First-principles data

β-GaS (P63/mmc), Sb substituting for S, 1 in 16 by rVV10 → energy of substitution 2.60 eV